Calculated properties

thermal atomic layer deposition of Ir on Ir(111) using IrH(CO)₄, HI and H₂, pulsed in that order, doses: 10 Pa for 2 s then 100 Pa for 10 s then 100 Pa for 10 s, with 5 s purges | a mean-field microkinetic model on optB88-vdW//rev-vdW-DF2 (worse than guessing on published processes) (remark: this model missed its lab check; the model has no sink for the precursor's carbon, so any that stays limits growth; unlimited, CVD-like growth from an endless supply of gas) | net number of Ir atoms deposited per unit area per cycle at 100 °C: 6.8 atoms/nm²